Simulation summary

Mg<sub>2</sub>TiGeO<sub>6</sub> (R3)
functional: LAK
mean electron mass: 1.56 electron masses

KNaNb<sub>2</sub>O<sub>6</sub> (R3m), under +3.6% shear between [0001] and [1-100]
functional: DFT (PBEsol)
mean electron mass: 0.46 electron masses

NaLiMn3O6 (C2)
functional: DFT (PBEsol)
remark: doubtful: the gap is so narrow that the bands may be inverted
mean electron mass: 2.32 electron masses

MgO (P4<sub>2</sub>/mnm), +2% [001] uniaxial strain, lateral dimensions fixed
functional: DFT (PBEsol)
mean electron mass: 0.35 electron masses

AgBiCl<sub>4</sub>, 2D sheet, fixed NaBiCl<sub>4</sub> cell
functional: RPBE+D3
remark: doubtful
mean electron mass: 0.60 electron masses

Cd<sub>2</sub>SeS (Pmn2<sub>1</sub>)
functional: DFT (PBE)
mean electron mass: 0.08 electron masses

Ga4AlP5 (R3m), +6.75% shear strain between [11-20] and [1-100]
functional: DFT (r2SCAN)
mean electron mass: 0.37 electron masses

K<sub>2</sub>Zn<sub>6</sub>O<sub>7</sub> (P4<sub>2</sub>/mnm), (100) in-plane biaxial strain of +1.5%, no out-of-plane cell relaxation
functional: DFT (r2SCAN)
mean electron mass: 0.26 electron masses

3C-SiC (F-43m), uniaxially strained by -1.2% along [001]
functional: GLLB-SC
mean electron mass: 0.30 electron masses
experimental value: unstrained SiC (zincblende, F-43m): electron mass = 0.31 m_e

KLaSn<sub>2</sub>O<sub>6</sub> (P4/mmm)
functional: PBE+D3(BJ)
mean electron mass: 0.20 electron masses

ScGe<sub>2</sub>SbTe<sub>5</sub> (P3m1), uniaxially strained by -0.5% along [11-20]
functional: rev-vdW-DF2
remark: doubtful
mean electron mass: 0.19 electron masses

tetragonal CsPbI<sub>3</sub>, fixed CsSnI<sub>3</sub> cell
functional: LAK
mean electron mass: 0.20 electron masses